{"compound": "amorphous In-Ga-Zn oxide (In:Ga:Zn = 3:2:1)", "system": "nearest metal to an H on metal at an O vacancy holding one H (charge -1; with two electrons trapped on metals)", "method": "LAK ΔSCF on r2SCAN geometries", "remark": "not checked against measurements; a learned potential made the glass; most sites may ionize in a larger cell; some sites include a lasting rearrangement of the glass; most sites are probably less stable than at charge +1", "Ga 2p binding energy shift scatter (1σ, 15 sites where the selected atom is Ga) [eV]": 0.34, "In 3d binding energy shift scatter (1σ, 12 sites where the selected atom is In) [eV]": 0.26, "Zn 2p binding energy shift scatter (1σ, 4 sites where the selected atom is Zn) [eV]": 0.36}
{"compound": "amorphous Ga₂O₃", "system": "nearest metal to an H on metal at an O vacancy holding one H (charge -1; with two electrons trapped on metals)", "method": "r2SCAN ΔSCF", "remark": "not checked against measurements; a learned potential made the glass; some sites aren't minima in HSE06; some sites include a lasting rearrangement of the glass", "Ga 2p binding energy shift scatter (1σ, 24 sites where the selected atom is Ga) [eV]": 0.29}
{"compound": "amorphous In-Ga-O with In:Ga = 1:2", "system": "nearest metal to an H on metal at an O vacancy holding one H (charge +1)", "method": "HSE06 ΔSCF on r2SCAN geometries", "remark": "not checked against measurements; a learned potential made the glass; some sites aren't minima in HSE06; some sites include a lasting rearrangement of the glass", "Ga 2p binding energy shift scatter (1σ, 21 sites where the selected atom is Ga) [eV]": 0.26}
{"compound": "amorphous InGaZnO4 (cooled at 3 K/ps)", "system": "nearest metal to an H on metal at an O vacancy holding one H (charge +1)", "method": "r2SCAN ΔSCF", "remark": "not checked against measurements; a learned potential made the glass; some sites include a lasting rearrangement of the glass", "Ga 2p binding energy shift scatter (1σ, 10 sites where the selected atom is Ga) [eV]": 0.25, "Zn 2p binding energy shift scatter (1σ, 9 sites where the selected atom is Zn) [eV]": 0.28}